Simulation summary

crystal & space group & system & functional & formation energy (E$_F$ = E$_g$/2) [eV] \\
\hline
rocksalt RbH & No. 225 & interstitial H, equilibrated with the crystal's decomposition phases & r2SCAN+rVV10 with HSE06 band edges & 1.09 \\
lithiowodginite (LiTa$_3$O$_8$) & - & antisite Li on the Ta sublattice, 8f position, fractional coordinates 0.24, 0.09, 0.75, synthesis conditions most favouring the defect & r2SCAN with HSE06 band edges & 3.52 \\